## [Rh(NH3)5(H2O)]3+ cation in aqueous media, octahedrally coordinated, singlet spin state
B3LYP-D4/C-PCM with 12 explicit outer waters results
average Rh–NH3 bond length: 2.078 angstrom
average Rh–O distance to the coordinated water molecules: 2.097 angstrom
number of hydrogen bonds accepted from the solute by outer-shell water molecules: 12
no. of H-bonds accepted from outer H₂O: 0.00